crystal  space group  system  method  remark  result
MgZn3Se4  P-43m  Sb on Mg's site, an ordered alloy  HSE06  the host's gap may be too narrow  (2+/+) thermodynamic transition level above the valence band edge 0.60 eV; (2+/+) thermodynamic transition level below the conduction band edge 2.04 eV; (+/0) thermodynamic transition level above the valence band edge 2.07 eV; donor ionization energy (+/0) 0.57 eV
Mn migration along the hcp Ru (10-12)[1-210] symmetric tilt GB  -  -  RPBE  the same calculation in r2SCAN missed its lab check  E_a along [1-210], with any defect formation energy included 3.51 eV; E_a along [10-1-1], with any defect formation energy included 3.95 eV
wurtzite aluminium nitride  #186  complex of Zn at the Al position and Be at the Al position, charge +1, spin 3/2, about Cs symmetry, nucleus: Al with 4 N at 1.87 to 1.89 Å, 1.89 Å from the atom with the most spin  r2SCAN on HSE06 geometries  a lower, rearranged state exists; a state with opposed spins is lower; the ground state is unsure; the isotropic part lacks core polarization  ²⁷Al Fermi contact coupling A_iso -7.93 MHz; b(²⁷Al) = (A_∥ − A_iso)/2 0.21 MHz
amorphous Ga-Zn oxide (Ga:Zn = 2:1)  -  O atom (bonded to 3 Ga; 2.62 Å from the defect) at an O vacancy (charge +2; the missing O was bonded to 2 Ga and 1 Zn; nearest metals Ga at 2.3 Å, Zn at 2.3 Å, Ga at 2.4 Å, Ga at 3.1 Å and Ga at 3.4 Å)  r2SCAN  such values missed their lab check; a learned potential made the glass  C_Q(¹⁷O) 6.52 MHz; electric field gradient asymmetry parameter 0.46